First-principles data

[DFT-HSE06] interstitial C near the interface of SiO2 on the polar faces of 4H-SiC (model 3), 1.5 Å into the 4H-SiC from interface 1, the Si face, (0001), of 4H-SiC against SiO2, bonded to 2 C + 1 Si at charge +2, bonded to 1 C + 3 Si at charge -2 (remark: one site in one model; the defect moves or rebonds away from this site; its depth differs with its charge; this method missed its lab check): effective electron correlation energy, U_eff, of the defect in charge state +1 = 1.00 eV, effective electron correlation energy, U_eff, of the defect in charge state 0 = 1.15 eV